Compound  Symmetry  Case  Theory  Remark  Result
Ag2ScAlO4  P2/c, No. 13  m/n superlattice, m = 2, n = 2  HISS  -  hole effective mass mh* harmonically averaged over directions 1.413 mₑ
In2NbVO8  C2/m, No. 12  m/n superlattice, m = 2, n = 2  PBEsol+U  -  hole effective mass mh* harmonically averaged over directions 1.828 mₑ
Ga4TeSeS2  P3m1, No. 156  m/n superlattice, m = 2, n = 2  optPBE-vdW  -  hole effective mass mh* harmonically averaged over directions 0.271 mₑ
BaHI  P4/nmm, No. 129  -  LDA  -  hole effective mass mh* harmonically averaged over directions 0.639 mₑ
Ba2H2O2BrCl  P3m1, No. 156  m/n superlattice, m = 1, n = 1  GGA-PBEsol  doubtful  hole effective mass mh* harmonically averaged over directions 3.522 mₑ
ScSF  P4/nmm, No. 129  -  HSE  -  hole effective mass mh* harmonically averaged over directions 0.494 mₑ
Ti2Ru3BiSb  R3m, No. 160  m/n superlattice, m = 1, n = 1  BLYP  -  hole effective mass mh* harmonically averaged over directions 0.645 mₑ
LaCmBr3Cl3  P-6  1 + 1 superlattice  r²SCAN  doubtful  hole effective mass mh* harmonically averaged over directions 1.985 mₑ
Ti2Ru3Bi2  R3m, No. 160  -  GLLB-SC  -  hole effective mass mh* harmonically averaged over directions 0.476 mₑ
SrCu2O2  I4_1/amd, No. 141  -  r²SCAN  -  hole effective mass mh* harmonically averaged over directions 0.781 mₑ
ordered Rb0.5K0.5O  Aem2, No. 39  m/n superlattice, m = 1, n = 1  r²SCAN  doubtful  hole effective mass mh* harmonically averaged over directions 6.793 mₑ
CsRbMg2Sb2  P4mm, No. 99  -  r²SCAN  -  hole effective mass mh* harmonically averaged over directions 0.529 mₑ; arithmetic mean of the Voigt and Reuss shear moduli 12.20 GPa; VRH Young's modulus 30.39 GPa; C11 50.39 GPa; C12 6.74 GPa; C13 11.47 GPa
CsLaS2  R-3m  -  PBEsol+SOC  doubtful  hole effective mass mh* harmonically averaged over directions 0.793 mₑ
Na2SrS2  P-3m1, No. 164  -  SOGGA  -  hole effective mass mh* harmonically averaged over directions 0.828 mₑ
GeSeS  P-4m2  2 + 2 superlattice  r2SCAN+D3(BJ)  -  hole effective mass mh* harmonically averaged over directions 0.752 mₑ; optical transition energy (median) 5.574 eV
Cu2C2N2SeS  Pm, No. 6  m/n superlattice, m = 3, n = 3  GGA-PBEsol  -  hole effective mass mh* harmonically averaged over directions 0.569 mₑ